At the DFT-PBEsol level, UPSe (P4/nmm) shows an elastic stiffness constant C13 of 71.48 GPa, an elastic stiffness constant C33 of 122.6 GPa, an elastic stiffness constant C44 of 40.69 GPa, a max. atomic spin moment m_s of 1.820 μ_B, a Poisson's ratio from the Hill-averaged bulk and shear moduli of 0.301 and a polycrystalline longitudinal elastic wave velocity v_l of 4.102 km s⁻¹. When it is measured, the ordered moment is 1.4 μB (ZrSiS type, for U).
According to DFT-PBEsol, Ti2SbBi (R-3m, no. 166) has an elastic stiffness constant C13 of 75.18 GPa, an elastic stiffness constant C33 of 120.5 GPa, an elastic stiffness constant C44 of 68.91 GPa, a Poisson's ratio from the Hill-averaged bulk and shear moduli of 0.311, a polycrystalline longitudinal elastic wave velocity v_l of 4.191 km s⁻¹ and a transverse wave speed c_T in a polycrystalline solid of 2.195 km s⁻¹.
At the DFT-PBEsol level, Mg2CdHgSe4 (I-42m) shows an elastic stiffness constant C13 of 43.70 GPa, an elastic stiffness constant C33 of 57.79 GPa, an elastic stiffness constant C44 of 21.25 GPa, a Poisson's ratio from the Hill-averaged bulk and shear moduli of 0.365, a polycrystalline longitudinal elastic wave velocity v_l of 3.662 km s⁻¹ and a transverse wave speed c_T in a polycrystalline solid of 1.686 km s⁻¹.
At the DFT-PBEsol level, Ni9Ru2Cr (P4/mmm, no. 123) shows an elastic stiffness constant C13 of 198.5 GPa, an elastic stiffness constant C33 of 330.1 GPa, an elastic stiffness constant C44 of 150.1 GPa, a max. atomic spin moment m_s of 2.006 μ_B, a Poisson's ratio from the Hill-averaged bulk and shear moduli of 0.306 and a polycrystalline longitudinal elastic wave velocity v_l of 6.287 km s⁻¹.
According to DFT (r2SCAN), Hf2CrZn (P4/mmm) has an elastic stiffness constant C13 of 97.12 GPa, an elastic stiffness constant C33 of 165.2 GPa, an elastic stiffness constant C44 of 45.18 GPa, a Poisson's ratio from the Hill-averaged bulk and shear moduli of 0.329, a polycrystalline longitudinal elastic wave velocity v_l of 4.145 km s⁻¹ and a transverse wave speed c_T in a polycrystalline solid of 2.093 km s⁻¹.
At the DFT (r2SCAN) level, Ta2Si (I4/mmm) shows an elastic stiffness constant C13 of 123.5 GPa, an elastic stiffness constant C33 of 434.9 GPa, an elastic stiffness constant C44 of 84.21 GPa, a Poisson's ratio from the Hill-averaged bulk and shear moduli of 0.290, a polycrystalline longitudinal elastic wave velocity v_l of 5.079 km s⁻¹ and a transverse wave speed c_T in a polycrystalline solid of 2.760 km s⁻¹.
According to DFT-PBEsol, AlIn2ScN4 (P4/mmm, no. 123) has an elastic stiffness constant C13 of 136.8 GPa, an elastic stiffness constant C33 of 324.0 GPa, an elastic stiffness constant C44 of 148.3 GPa, a Poisson's ratio from the Hill-averaged bulk and shear moduli of 0.242, a polycrystalline longitudinal elastic wave velocity v_l of 7.517 km s⁻¹ and a transverse wave speed c_T in a polycrystalline solid of 4.388 km s⁻¹.
According to PBEsol+D3(BJ), MgRbAs (P4/nmm, no. 129) has an elastic stiffness constant C13 of 19.50 GPa, an elastic stiffness constant C33 of 50.94 GPa, an elastic stiffness constant C44 of 9.30 GPa, a Poisson's ratio from the Hill-averaged bulk and shear moduli of 0.272, a polycrystalline longitudinal elastic wave velocity v_l of 3.852 km s⁻¹ and a transverse wave speed c_T in a polycrystalline solid of 2.155 km s⁻¹.